DFT results

[kinetic Monte Carlo on r²SCAN (VASP)] oxygen on a monolayer of Mo on W(110), after 3 L of O2 at 300 K: O coverage = 0.09 ML
[BEEF-vdW (VASP, cutoff ev: 600, free layers: 3, k points: 12, layers: 6, spin orbit: False)] O adsorbed on monolayer Al on Os/Ir(111) under +1% strain: E_ads(O) at 1/4 ML = -4.63 eV, perpendicular O–substrate stretch at θ = 1/4 ML = 462 cm⁻¹
[r2SCAN meta-GGA] sample 2 of the Al-doped a-Ti0.62Si0.38/Si contact (dopant on Si site 6 of the film, coordination shell of 9 Ti): ΔV on dopant incorporation = 1.58 Å³, residual energy E_res after removing the dopant = 0.00052 eV, size of the volume change retained after the dopant is taken out = 0.082 Å³
[RPA (VASP, free layers: 2, layers: 4)] O* on strained Hf(0001) (ε = -2%): differential O adsorption energy from 1/2 to 1 ML = -5.03 eV
[MP2 (PySCF, basis: jun-cc-pV(Q+d)Z)] AlH + H3Si–OH insertion reaction: E(products) − E(reactants) = -176.94 kJ/mol
[HSE06 with spin–orbit coupling] P for Si in plane 2 (site 1, with 4 Si as neighbours) at a contact of amorphous Ti0.50(Si,Ge)0.50 on Si0.5Ge0.5, sample 3: segregation energy E_seg from the bulk = -1.08 eV, change in electron Schottky barrier height = -0.251 eV
[HSE06 (our DFT code)] O2 on Re(0001), with oxygen at 1/4 ML (remark: may be unconverged): work function prior to adsorption of O2 = 5.30 eV
[r²SCAN (VASP, free layers: 2, k points: 12, layers: 4)] O* on strained Co(0001) (ε = -3%): E_ads(O) at 1/4 ML = -2.61 eV, incremental adsorption energy of O from 1/4 to 1/2 ML coverage = -1.55 eV, differential O adsorption energy from 1/2 to 1 ML = -0.58 eV
[HSE06 (CP2K, on relaxed structures, arrangements: 3, test path: True)] silicon diffusion from Si²⁺ via O to Si³⁺ in model D of the Si(110)/SiO2 interface at a strain of -0.1% (across-type hop 12, ∠Si–O–Si = 134°): migration barrier height ΔEm = 1.27 eV
[HSE06 with spin–orbit coupling] B for Ge in plane 1 (site 2, with 2 Ti, 2 Ge and 2 Si as neighbours) at a contact of amorphous Ti0.50(Si,Ge)0.50 on Si0.5Ge0.5, sample 4: segregation energy E_seg from the bulk = -0.35 eV, change in electron Schottky barrier height = 0.067 eV
[r²SCAN (our DFT code)] O2 on O/Os(0001) (3/8 ML O*, remote from the pair): O2 dissociation barrier height = 0.00 eV, adsorption energy of dissociatively adsorbed O2 = -4.05 eV, work function prior to adsorption of O2 = 5.47 eV
[HSE06 hybrid DFT] Pt hopping along Si³⁺-O-Si³⁺ at a Si(110)/SiO2 interface, model B (across 28: Si-O-Si 139°) at +2.0% strain: energy of formation relative to the atom in the silicon crystal = 2.62 eV
[HSE06 hybrid DFT] O jump along Si⁰→Si²⁺→O at the SiO2/Si(001) interface (structure A, entry no. 12, r(Si–Si) = 2.33 Å, θ(Si–O–Si) = 138°): energy of formation relative to the atom in the silicon crystal = -0.44 eV, net energy change on hopping = 4.60 eV, migration barrier height ΔEm = 5.04 eV
[r2SCAN meta-GGA] a Σ3(111) grain boundary in Mo with O in hole 1: segregation energy normalised per defect = -2.49 eV, grain boundary energy per unit area = -0.25 J/m2, excess volume = 0.465 Å, RA product = 0.917 fΩ m²
[r²SCAN (our DFT code, on a learned potential's structure)] (10-13) grain boundary in ruthenium with oxygen occupying interstice 1 and replacing the host atom at the compressed site: RA product = 0.664 fΩ m²
[HSE06 with spin–orbit coupling] sample 3 of the a-Ti0.33(Si,Ge)0.67/Si0.5Ge0.5 contact stack with In in place of Ge in the film (site 6, coordination shell of 3 Ti, 1 Ge and 2 Si): segregation energy E_seg from the bulk = -0.98 eV, change in electron Schottky barrier height = 0.031 eV